Iridium on the zirconium site in monoclinic zirconium(IV) oxide (P2₁/c, monoclinic) (total spin moment of 1 μB in the -4 charge state and 0 μB in the -5 charge state) was studied in r2SCAN (remark: it has rearranged away from the named sites; one charge is never the lowest (negative U); the host also self-traps holes; such values missed their lab check), where its 0 K emission peak width (FWHM) for capture of a VBM hole by the -5 charge state equals 0.46 eV.
the reaction of the HF₂⁻ anion with Si(OH)₂F–OSi(OH)₃ (model compound for SiO₂) that cleaves the Si–O linkage in water (etchant at 1 mol/L, no additional explicit waters, associative path) was studied in PBE0-D3(BJ)/SMD//B3LYP-D4 (remark: this method missed its lab check; with so few waters the barrier may be far off), where its largest free energy barrier at 25 °C measured from the reactants or any preceding minimum equals 42.5 kJ mol⁻¹ and its log10 of the Eyring rate constant per bond (s⁻¹) at 25 °C and 1 M etchant equals 5.3.
Within r2SCAN with semicore states, an O atom (bonded to 4 In at 2.12 to 2.35 Å) in amorphous In-Ga-Zn oxide (In:Ga:Zn = 4:1:1) (defect-free, quenched sample 5) (remark: such values missed their lab check; a learned potential made the glass) is found to have a nuclear quadrupole coupling constant C_Q of ¹⁷O of 1.88 MHz.
Within rev-vdW-DF2, the N in-diffusion saddle point at the (110)-oriented W surface (adsorbed N at 10.5 nm⁻² (6/cell), least-bound atom only, rest left on the surface, connecting its best site in the top 2.15 Å with its best site 2.15–4.3 Å into the slab) is found to have a height of N relative to the top atomic plane of the clean surface of -2.61 Å, a nearest-neighbor N–W distance of 1.95 Å, a nearest-neighbor N–N distance between this atom and the rest of the layer of 3.99 Å and a net Bader charge of N of -1.41 e.
Within HSE06 on r2SCAN geometries, a Ga atom (bonded to 5 O; 3.58 Å from the defect) at interstitial H (charge +1; as a hydroxyl; nearest metals Zn at 2.4 Å, Ga at 2.6 Å, In at 2.7 Å, Ga at 2.9 Å and Ga at 3.3 Å) in amorphous mixed oxide of indium, gallium and zinc in the atomic proportions 1:4:1 (remark: such values missed their lab check; a learned potential made the glass; the sign means little, as η is near 1) is found to have a gallium-71 quadrupolar coupling C_Q of -19.2 MHz.
Within LAK on r2SCAN geometries, Pb-substituted R3m InGaZnO₄ (Zn-site fraction 6.25%, dopant density 7.7×10²⁰ cm⁻³) (crystal with separate Ga and Zn layers, neutral dopants in a periodic supercell, undoped r2SCAN lattice parameters, C_s site symmetry, without SOC) (remark: not checked against measurements) is found to have a calculated average position of the impurity-derived gap band with respect to the valence band top of 1.25 eV, a calculated energy of the in-gap impurity band bottom with respect to the valence band edge of 1.08 eV, a calculated in-gap impurity band top (VBM = 0) of 1.28 eV, a fractional occupancy f of the in-gap impurity band of 100 %, a Pb-projected weight of the in-gap impurity band of 28 % and a projection of the in-gap impurity band onto the atoms adjacent to Pb of 52 %.
Within r2SCAN with semicore states, a Ga atom (bonded to 4 O at 1.81 to 1.87 Å) in amorphous In-Ga oxide (In:Ga = 2:1) (defect-free, quenched sample 5) (remark: such values missed their lab check; a learned potential made the glass) is found to have a gallium-71 quadrupolar coupling C_Q of -24.5 MHz.
Bromine on the oxygen site in beta-gallium sesquioxide (C2/m, monoclinic) (charge +2, spin 1/2, on the O site with 3 Ga at a mean 1.91 Å, about C1 symmetry, nucleus: Ga with 6 O at 1.92 to 2.16 Å, 2.16 Å from the atom with the most spin) was studied in HSE06 (remark: this charge is never the stable one; the isotropic part lacks core polarization), where its ⁶⁹Ga principal hyperfine coupling constant (smallest in magnitude) equals -41.5 MHz, its ⁶⁹Ga principal hyperfine coupling constant (second largest in magnitude) equals -47.4 MHz and its largest-magnitude principal value of the ⁶⁹Ga hyperfine tensor equals -47.9 MHz.
Within RPBE, B diffusion along the Σ3 (111)[1-10] symmetric tilt grain boundary in fcc Cu (remark: the same calculation in r2SCAN missed its lab check) is found to have a segregation energy, E_seg, with respect to the most stable bulk site in Cu (negative for attraction) of 0.01 eV.
A surface Ti atom (bonded to 5 O, and to O of the adsorbate; 0.9 Å below the adsorbate-free surface's top heavy atom; one of 2 alike) beside intact adsorbed acetylacetone (enol) on clean anatase TiO₂(101) (at a coverage of 0.86/nm²) was studied in r2SCAN on r2SCAN+rVV10 geometries, where its Bader charge on Ti in the ground state equals 2.27 e and its spread of the Ti 2p3/2 initial-state shifts across like atoms (highest minus lowest) equals 0.25 eV.
Niobium on the bismuth site in rhombohedral dibismuth triselenide was studied in G₀W₀@r2SCAN + r2SCAN+rVV10 relaxation energies (remark: spin-orbit coupling matters here, and is left out; less sure for a partly filled d or f shell; not converged with the cell's size; not checked against measurements), where its double donor level (+2/+1) above E_v equals 0.73 eV.
Within ωB97M-V/SMD//B3LYP-D4 with no outer waters, [Pb(SO₄)(OH)(H₂O)]⁻(aq) (distorted trigonal pyramidal, singlet, ligand bound by 1 sulfuryl O; ligand, in any protonation state: sulfate) is found to have a Wiberg bond order from lead to the ligand's sulfuryl O of 0.36, a Pb–OH Wiberg bond index of 0.62 and a Wiberg index of the lead–water bond of 0.25.